Calculated properties

Formula	Case	Method	Remark	Result
interstitial hydrogen near the SiO₂-on-Si₀.₅Ge₀.₅(001) interface, Si₀.₅Ge₀.₅ strained to Si	Si₀.₅Ge₀.₅ side of interface 1 at 8.4 Å, 1 Ge + 1 Si bonded (q = +1) and 1 Si bonded (q = -1)	HSE06	one site in one model; a metastable level; this method missed its lab check	position of the vertical +1 → 0 level above the top of the valence band of Si₀.₅Ge₀.₅ 0.60 eV; relaxation energy after the vertical transition from charge +1 to 0 0.08 eV; position of the vertical 0 → +1 level above the top of the valence band of Si₀.₅Ge₀.₅ 0.45 eV; relaxation energy after the vertical transition from charge 0 to +1 0.07 eV; offset ΔQ of the potential energy minima in the configuration coordinate diagram, +1/0 1.5 amu^½ Å
a Si vacancy near the interface of pseudomorphic Si0.5Ge0.5 on Si(001)	2.1 Å into the Si0.5Ge0.5 from interface 1, at a site bonded to 2 Ge + 2 Si	HSE06	one site in one model; a nearby site is lower; a lower state of another sort isn't counted; this method missed its lab check	position of the vertical 0 → -1 level above the top of the valence band of Si₀.₅Ge₀.₅ 0.48 eV; relaxation energy after the vertical transition from charge 0 to -1 0.16 eV; position of the vertical -1 → 0 level above the top of the valence band of Si₀.₅Ge₀.₅ 0.17 eV; relaxation energy after the vertical transition from charge -1 to 0 0.15 eV; offset ΔQ of the potential energy minima in the configuration coordinate diagram, 0/-1 2.9 amu^½ Å